Calculated properties

Task: estimate the PBE result for LuHf2Zr [Pmm2].
Answer: formation energy from the elements 0.0 eV/atom

Q: What does PET-MAD-S 1.6 (machine-learned potential) give for Cd6SeTe5 [P-3m1]?
A: The formation energy from the elements is -0.4 eV/atom.

Task: estimate the PET-MAD-S 1.6 (machine-learned potential) result for a sheet of HfZrBi2Br2.
Answer: formation energy from the elements -0.7 eV/atom

Q: What does PBE give for SrRuO3 [I4/mcm] (remark: doubtful: it includes the strain energy of another functional's geometry)?
A: The formation energy from the elements is -1.7 eV/atom.

Q: What does PBEsol give for In3GaAs2P2 [R3m] (remark: doubtful: it includes the strain energy of another functional's geometry)?
A: The formation energy from the elements is -0.2 eV/atom.

Q: What does LDA give for Co2IrSi6 [Immm]?
A: The formation energy from the elements is -0.6 eV/atom.

Task: estimate the PBE result for hexagonal tungsten bronze NaW3O9 [P6/mmm].
Answer: formation energy from the elements -2.1 eV/atom

Q: What does PBE give for B3Al2Sb5 [C2]?
A: The formation energy from the elements is 0.3 eV/atom.

Q: What does PBEsol give for CrTiCN [R3m] (remark: doubtful: it includes the strain energy of another functional's geometry)?
A: The formation energy from the elements is -0.8 eV/atom.

Task: estimate the PBE+D3 result for AgNaBr2 [R-3m].
Answer: formation energy from the elements -1.1 eV/atom

Task: estimate the PBEsol result for SnSi2Ge3 [P3m1].
Answer: formation energy from the elements 0.1 eV/atom

Task: estimate the PBE result for perovskite BaSnO3.
Answer: formation energy from the elements -2.2 eV/atom

Task: estimate the PBEsol result for Cu2GaN2I [I-4m2].
Answer: formation energy from the elements 0.2 eV/atom

Q: What does PET-OMAD-S (machine-learned potential) give for GeSn2S3Se3 [P3m1] (remark: doubtful: it includes the strain energy of another functional's geometry)?
A: The formation energy from the elements is -0.3 eV/atom.

Q: What does r2SCAN give for Ge3Sn [P-4m2] (remark: doubtful: it includes the strain energy of another functional's geometry)?
A: The formation energy from the elements is 0.0 eV/atom.

Q: What does PBEsol give for NbNF [Cmmm]?
A: The formation energy from the elements is -1.5 eV/atom.